Task: estimate the r²SCAN result for K₂SrF₄ [Pbam].
Answer: mean Bader charge (K) 0.88 e, mean Bader charge (Sr) 1.69 e and mean Bader charge (F) -0.86 e

Task: estimate the r²SCAN result for Ca₂Cu₄GeSb₃ [P-4m2].
Answer: mean Bader charge (Ca) 1.44 e, mean Bader charge (Cu) -0.16 e, mean Bader charge (Ge) -0.31 e and mean Bader charge (Sb) -0.64 e

Q: What does r²SCAN give for Hf₃Ru₂Pt [P4/mmm]?
A: The mean Bader charge (Hf) is 1.63 e, the mean Bader charge (Ru) is -1.59 e and the mean Bader charge (Pt) is -1.70 e.

Q: What does r²SCAN give for Sr₂Ni₄GeAs₃ [P-4m2]?
A: The mean Bader charge (Sr) is 1.37 e, the mean Bader charge (Ni) is -0.14 e, the mean Bader charge (Ge) is -0.13 e and the mean Bader charge (As) is -0.68 e.

Task: estimate the r2SCAN+rVV10 result for Cs₂HgPdCl₆ [I4/mmm].
Answer: mean Bader charge (Cs) 0.88 e, mean Bader charge (Hg) 0.86 e, mean Bader charge (Pd) 0.72 e and mean Bader charge (Cl) -0.56 e

Task: estimate the r²SCAN result for Hf3TiO8 [I-42m].
Answer: mean Bader charge (Hf) 2.75 e, mean Bader charge (Ti) 2.31 e and mean Bader charge (O) -1.32 e

Q: What does r²SCAN give for SrRhIrGe2 [P4/nmm]?
A: The mean Bader charge (Sr) is 1.41 e, the mean Bader charge (Rh) is -0.61 e, the mean Bader charge (Ir) is -1.23 e and the mean Bader charge (Ge) is 0.22 e.

Task: estimate the r²SCAN result for Sc3VO [P4/mmm].
Answer: mean Bader charge (Sc) 1.19 e, mean Bader charge (V) -2.01 e and mean Bader charge (O) -1.57 e

Q: What does r2SCAN+rVV10 give for C₆H₆N₂O₈U [Pc]?
A: The mean Bader charge (U) is 3.09 e, the mean Bader charge (C) is 0.99 e, the mean Bader charge (O) is -1.16 e, the mean Bader charge (N) is -1.30 e and the mean Bader charge (H) is 0.48 e.

Task: estimate the r²SCAN result for CaLaPdPt [F-43m].
Answer: mean Bader charge (Ca) 1.35 e, mean Bader charge (La) 1.49 e, mean Bader charge (Pd) -1.20 e and mean Bader charge (Pt) -1.64 e

Q: What does r2SCAN+rVV10 give for Zn₃AsAt₃ [Pm]?
A: The mean Bader charge (Zn) is 0.61 e, the mean Bader charge (As) is -0.75 e and the mean Bader charge (At) is -0.37 e.

Q: What does r2SCAN+rVV10 give for Y6RhSb2 [P-62m]?
A: The mean Bader charge (Y) is 1.29 e, the mean Bader charge (Rh) is -3.30 e and the mean Bader charge (Sb) is -2.21 e.